Computed values

- RuBC (P2_1/m): BLYP D(E) averaged from about 0.4 eV below to about 0.4 eV above EF 0.425 states/eV per atom
- Sc6Co3AsP2 (C2), at 5 GPa: DFT (PBEsol) D(E) averaged from about 0.4 eV below to about 0.4 eV above EF 0.684 states/eV per atom
- barium nitride (C2/m): DFT (LDA) D(E) averaged from about 0.4 eV below to about 0.4 eV above EF 0.537 states/eV per atom
- Au7Ni2Sn2Sb (P-3m1), at 12 GPa: SCAN D(E) averaged from about 0.4 eV below to about 0.4 eV above EF 0.361 states/eV per atom
- Fe3Co3PdNi5 (Pmm2), at 4 GPa: DFT (r2SCAN) D(E) averaged from about 0.4 eV below to about 0.4 eV above EF 0.594 states/eV per atom, spin polarization near EF -55.27 %, largest local spin magnetic moment μ_spin 3.085 μ_B
- Zn5Ir6Al (Immm): vdW-DF-cx D(E) averaged from about 0.4 eV below to about 0.4 eV above EF 0.718 states/eV per atom
- HfZrNb2O8 (Cm): DFT (r2SCAN) D(E) averaged from about 0.4 eV below to about 0.4 eV above EF 0.130 states/eV per atom
- Sr3Ag2Zn2P4 (P-3m1): LAK D(E) averaged from about 0.4 eV below to about 0.4 eV above EF 0.044 states/eV per atom
- NbMo3Se7Te (P3m1), +2% biaxial strain in the (0001) plane: rev-vdW-DF2 (remark: doubtful: the average over energy may be far from the value at the Fermi level itself, and can even change the other way) D(E) averaged from about 0.4 eV below to about 0.4 eV above EF 0.266 states/eV per atom
- ReTe2 (P-6m2), on the lattice of WTe2: DFT (PBEsol) D(E) averaged from about 0.4 eV below to about 0.4 eV above EF 0.948 states/eV per atom, spin polarization near EF 10.91 %
- Mn3GeSn2 (P6/mmm), no spin: TPSS D(E) averaged from about 0.4 eV below to about 0.4 eV above EF 1.661 states/eV per atom, E − EFM (FM-initialized reference) 412.5 meV per Mn atom
- Sc3Hf2ZrIr6 (Cmmm): DFT (PBEsol) D(E) averaged from about 0.4 eV below to about 0.4 eV above EF 0.562 states/eV per atom
- Rh2Au4In7Sn (Pm): hybrid DFT (HSE06) D(E) averaged from about 0.4 eV below to about 0.4 eV above EF 0.316 states/eV per atom
- C12H12Br4CuN2 (P-1), at 4 GPa: N12 D(E) averaged from about 0.4 eV below to about 0.4 eV above EF 0.079 states/eV per atom
- Au6InGe (Fmmm): DFT (LDA) D(E) averaged from about 0.4 eV below to about 0.4 eV above EF 0.307 states/eV per atom
- NbPdSi (Pnma), -2.4% biaxial strain in the (010) plane: MS-B86bl (remark: doubtful: the average over energy may be far from the value at the Fermi level itself, and can even change the other way) D(E) averaged from about 0.4 eV below to about 0.4 eV above EF 0.546 states/eV per atom